{"formula": "hydroxylated rutile SnO2(110), with 4.7 terminal OH and 4.7 bridging OH per nm²", "case": "ordered monolayer of the aminosilane C12H29NSi (O-H* + R-SiMe2(NMe2) → O-SiMe2R* + HNMe2, R = octyl), 2.33 molecules per nm², 1 per cell", "xc": "r²SCAN+rVV10 on rev-vdW-DF2 geometries", "remark": "this kind of calculation missed its lab check; sensitive to the slab's thickness; such changes were mostly too negative", "coating-induced work function change Δφ from the vacuum level shift under flat-band conditions [eV]": -0.22}
{"formula": "β-Ga₂O₃", "sg": "C2/m", "case": "Ge_Ga–Zn_Ga pair, charge +1, spin 1/2, on the Ga site with 4 O at a mean 1.84 Å and the Ga site with 4 O at a mean 1.84 Å, about C1 symmetry, nucleus: Ga with 4 O at 1.81 to 1.91 Å, 1.91 Å from the atom with the most spin", "xc": "DD-PBE0 on HSE06 geometries", "remark": "the isotropic part lacks core polarization", "⁶⁹Ga isotropic hyperfine coupling [MHz]": -65.7, "⁶⁹Ga anisotropic hyperfine parameter b (A∥ = a + 2b) [MHz]": -0.97}
{"formula": "amorphous In-Ga-Zn oxide (In:Ga:Zn = 5:1:6)", "case": "In atom (bonded to 5 O at 2.05 to 2.31 Å), defect-free, quenched sample 5", "xc": "r²SCAN with semicore states", "remark": "such values missed their lab check, which had only other elements; a learned potential made the glass", "¹¹⁵In C_Q [MHz]": -251}
{"formula": "hydroxylated α-Al₂O₃(0001) (15.3 bridging OH/nm²)", "case": "band of the bend of OH bonded to two Al (mixed with the rock of CH3 bonded to Si; the lower in wavenumber of 2 such; 3 modes per cell) at the reacting site before the step O-SiMe3* + ZnEt2 → O-ZnEt* + SiMe3Et (earlier: SiMe3(NMe2) binds at O-H and loses NMe2 as HNMe2), 1.4 nm² cell", "xc": "rev-vdW-DF2", "remark": "such values missed their lab check in r2SCAN+rVV10", "ω_harm (intensity-weighted mean) [1/cm]": 810}
{"formula": "GaN(0001) with 3 F per 4 outermost Ga atoms", "case": "ligand transfer F* + Si(CH3)4 → CH3* + SiF(CH3)3, which hands CH3 to a top Ga atom (originally bonded to 3 N and 3 F), 1.40 nm² cell", "xc": "r²SCAN+rVV10", "remark": "not checked against measurements; the polar slab has an unscreened field", "adsorption energy before reaction (negative if bound) [eV]": -1.13, "E(adsorbed products) − E(separated reactants) [eV]": -1.68}
{"formula": "β-Si₃N₄", "case": "Hf_Si, charge -2, no free-carrier scattering, 1e20 defects/cm³", "xc": "HSE06 (partly with r²SCAN force constants) + T-matrix and Boltzmann transport", "remark": "the same calculation in r2SCAN missed its lab check on dopants that give free carriers; the defect's scattering is probably a little low; this method makes the pure crystal's conductivity far too high", "phonon thermal conductivity normal to the c-axis at 300 K [W m-1 K-1]": 39.5, "c-axis lattice thermal conductivity κL at 300 K [W m-1 K-1]": 64.9}
{"formula": "monoclinic ZrO2", "sg": "P21/c", "case": "Mg on Zr's site next to a vacancy of O, charge +1, spin 1/2, on the O site with 3 Zr at a mean 2.09 Å, about C1 symmetry, nucleus: O with 3 Zr at 2.05 to 2.20 Å, 2.6 Å from the atom with the most spin", "xc": "PBEsol on HSE06 geometries", "remark": "this charge is never the stable one", "isotropic ¹⁷O hyperfine constant A_iso [MHz]": -11.2, "¹⁷O dipolar hyperfine coupling T (A∥ = a_iso + 2T) [MHz]": -17.0, "∫(ρ↑ − ρ↓) dV over the atom's Voronoi cell [electrons]": 0.108}
{"formula": "indium zinc oxide (amorphous, 1 In per 1 Zn)", "case": "Zn atom (bonded to 4 O; 3.62 Å from the defect) at an O vacancy holding two H (charge +2; as one H on metal and a hydroxyl; the missing O was bonded to 3 In and 1 Zn; nearest metals Zn at 1.8 Å, In at 2.2 Å, In at 2.3 Å, In at 2.8 Å and In at 3.0 Å)", "xc": "HSE06 on r²SCAN geometries", "remark": "such values missed their lab check; a learned potential made the glass", "⁶⁷Zn quadrupole coupling constant (C_Q) [MHz]": 38.7}